DFT results

crystal	space group	theory	ε″ (interband, 3 eV)	ε″ (interband, 5 eV)
orthorhombic La3Rh3Ga2	Cmcm	r²SCAN	15	7.2